- GaB4N4P (R3m): PET-MAD-S 1.6 (machine-learned potential) volume 8.1 Å³ per atom
- BaCaLa2Rh (P4/mmm): PET-OMAD-S (machine-learned potential) energy of formation -0.23 eV per atom
- CsIrTe2 (P63/mmc): SOGGA11 mean electron mass 0.27 electron masses
- CaLaNiCu (Amm2): GGA-PBEsol energy of formation -0.16 eV per atom
- HgPSeS2 (C2/m), in the unit cell of ZnPSeS2: r2SCAN+D3(BJ) (remark: without LO-TO splitting) top optical phonon 593 cm⁻¹
- RbK3Zn2As2H2 (Pm): HSE calculated smallest direct gap 2.495 eV
- Sr6GeO8 (Fm-3m): GGA-PBEsol energy of formation -2.59 eV per atom
- Sr6AsN (C2/m): r2SCAN+D3(BJ) density of states within about 0.2 eV of the Fermi level 0.757 states/eV per atom
- Na3LiSr2O4 (Cm), biaxial ε_∥ = +2%, (100) plane: r²SCAN lowest optical phonon at the zone centre (negative if imaginary) 90.56 cm⁻¹, mean electronic relative permittivity 3.116, long-wavelength refractive index (mean over directions) 1.765
- Cd2ZnSeTe2 (P3m1): PET-OMAD-S (machine-learned potential) volume 30.0 Å³ per atom
- HgSiN2 (I-42d), in the unit cell of CdSiN2: DD-RSH-CAM calculated band gap 2.08 eV
- CsKTl2Pb2 (P4mm): SCAN+rVV10 calculated band gap 0.00 eV